Computed values

crystal, space group, theory, result
Y6CoIn2, No. 44, r2SCAN, magnetic moment at the In site -0.07 μ_B
Ca3WN3, No. 63, r2SCAN, saturation magnetic polarisation Js 0.050 T; spin polarization at the Fermi level 23 %